Calculated properties

* R-type WSe2 homobilayer with AbA BcB stacking, 1 GPa out-of-plane compression, bottom-to-top site notation, anions capitalized: rev-vdW-DF2 (remark: not checked against measurements; sensitive to the choice of valence shells) interlayer separation measured between the facing planes of atoms 3.065 Å